First-principles data

We ran r²SCAN+rVV10 on a Pca2_1 HfO₂ (010) slab in vacuum (6 cation layers) (polar axis c, with 1 × (O replaced by 2 F) on each face per 26 Å² cell) (remark: not checked against measurements) and found that its ⟨d_bond⟩ in cation layer 1 from the surface (both faces averaged) is 2.072 Å, its ⟨d_bond⟩ in cation layer 2 from the surface (both faces averaged) is 2.130 Å and its ⟨d_bond⟩ in cation layer 3 from the surface (both faces averaged) is 2.134 Å.
We ran r²SCAN+rVV10 on a Pca2_1 ZrO₂ (100) slab in vacuum (4 cation layers) (polar axis c, with 2 × (O replaced by 2 F) on each face per 26 Å² cell) (remark: not checked against measurements) and found that its ⟨d_bond⟩ in cation layer 1 from the surface (both faces averaged) is 2.095 Å and its ⟨d_bond⟩ in cation layer 2 from the surface (both faces averaged) is 2.152 Å.
We ran r²SCAN+rVV10 on a Pca2_1 Hf₀.₅Zr₀.₅O₂ (111) slab in vacuum (5 cation layers) (polar axis c, Hf and Zr in alternate planes, with 1 × (O replaced by 2 Cl) on each face per 45 Å² cell) (remark: not checked against measurements; it may have no barrier to the lower form; only metastable) and found that its layer-averaged bond length for cation layer 1 (layer 1 at the positive polar face) is 2.164 Å, its layer-averaged bond length for cation layer 2 (layer 1 at the positive polar face) is 2.134 Å, its layer-averaged bond length for cation layer 3 (layer 1 at the positive polar face) is 2.130 Å, its layer-averaged bond length for cation layer 4 (layer 1 at the positive polar face) is 2.126 Å and its layer-averaged bond length for cation layer 5 (layer 1 at the positive polar face) is 2.163 Å.
We ran r²SCAN+rVV10 on the 6-cation-layer free-standing (100) slab of α-PbO₂-structured TiO₂ (Pbcn) (indexed on a 4.5 × 5.5 × 4.9 Å cell, bare) (remark: not checked against measurements) and found that its ⟨d_bond⟩ in cation layer 1 from the surface (both faces averaged) is 1.864 Å, its ⟨d_bond⟩ in cation layer 2 from the surface (both faces averaged) is 1.943 Å and its ⟨d_bond⟩ in cation layer 3 from the surface (both faces averaged) is 1.943 Å.
When a β-Ga₂O₃(010) slab in vacuum (10 cation layers, bulk space group C2/m) (indexed on a 12.2 × 3.0 × 5.8 Å cell, with 4 H2O taken up on each face per 69 Å² cell) is calculated with r²SCAN+rVV10 (remark: not checked against measurements), the ⟨d_bond⟩ in cation layer 1 from the surface (both faces averaged) is 1.884 Å, the ⟨d_bond⟩ in cation layer 2 from the surface (both faces averaged) is 1.930 Å, the ⟨d_bond⟩ in cation layer 3 from the surface (both faces averaged) is 1.928 Å, the ⟨d_bond⟩ in cation layer 4 from the surface (both faces averaged) is 1.931 Å and the ⟨d_bond⟩ in cation layer 5 from the surface (both faces averaged) is 1.929 Å.